{"formula": "Ba₂CaHf₃O₉ (barium calcium hafnium oxide)", "sg": "P4/mmm, #123", "xc": "LDA", "conduction-band effective mass [m0]": 0.46}